Simulation summary

[DFT-r2SCAN] bixbyite In2O3 in Ia-3, Au on In's site, on the In site with 6 O neighbours at a mean 2.18 Å, net spin 1 μB at charge +1 and 0 μB at charge 0, in a metastable form at charge 0 (remark: one charge is never the lowest (negative U); the host also self-traps holes; from an extrapolated curve; such barriers missed their lab check, and real ones can be far lower): hole capture barrier E_b (classical, CCD, initial charge state q = 0) = 0.01 eV
[DFT (LDA)] polar orthorhombic HfO2 (space group 29) with cation-site Li at 6.25% and compensating O vacancies on 4.69% of the O sublattice, zero stress, single Hf30Li2O61 SQS, single domain, axis 1 ∥ long axis, axis 3 ∥ P (fluorite reference) (remark: not checked against measurements): stiffness tensor element c44 = 71 GPa, stiffness tensor element c55 = 68 GPa, stiffness tensor element c66 = 91 GPa
[rev-vdW-DF2//r²SCAN+rVV10] initially bare Mo(211), after adsorbing 12.4 S per nm², reaction 1/2 S2(g) → S(surface), 0.97 nm² cell (remark: r2SCAN+rVV10 missed its lab check; a rebuilt layer, which a real surface needn't reach; r2SCAN+rVV10's magnetism here may be an artefact): mean differential reaction energy over the range from zero to this coverage = -2.83 eV, average ΔE of reaction over the coverage range from 8.3 per nm² to the present coverage = -1.83 eV
[DFT-r2SCAN] silicon dangling bond back-bonded to three silicon atoms near the interface of HfO2 with Si(001), 0.6 Å into the Si from interface 1, the upper (001) face of Si against HfO2, total charge 0, reaction: Si• + NH3 → Si-NH2 + H (remark: one path at one site in one model; the bonds that change differ from those named; the released atom ends up bonded, not free; the products have a lower arrangement; only H's modes are counted; not checked against measurements): zero-point energy contribution to the forward reaction barrier for hydrogen (¹H) = -0.271 eV, ZPE correction to the forward barrier (D) = -0.192 eV, ΔE_ZPE,rev (H) = -0.130 eV, zero-point correction to the reverse barrier with deuterium = -0.092 eV, ΔE_ZPE (reaction, H) = -0.141 eV, zero-point energy contribution to ΔE of reaction, with deuterium = -0.100 eV